DFT results

| Formula | System | Theory | Result |
|---|---|---|---|
| first transition state in the aqueous cleavage of the Hf-N bond of HfF3-NHHf(OH)3 (a cluster model of the oxidised surface of a nitride of Hf) by HF with H3O⁺ | 3 further explicit waters, etchant at 1 mol/L, its parts already together, a path on which the metal first binds the new group; at this point: Hf-F forms | ωB97M-V/SMD//B3LYP-D4 | Hf-N Wiberg bond order (bond to the leaving group) 0.48; IAO charge on the central Hf atom 1.89 e; IAO atomic charge on the departing N atom -0.96 e; WBI of the forming Hf–F bond 0.08 |
| TS2 for the aqueous H3PO4 cleavage of the Hf-N bond in the HfF3-NHHf(OH)3 cluster modelling an oxidized Hf nitride surface | 3 further explicit waters, etchant at 1 mol/L, a path on which the metal first binds the new group; at this point: Hf-N breaks | ωB97M-V/SMD//B3LYP-D4 | Hf-N Wiberg bond order (bond to the leaving group) 0.09; IAO charge on the central Hf atom 1.86 e; IAO atomic charge on the departing N atom -0.98 e |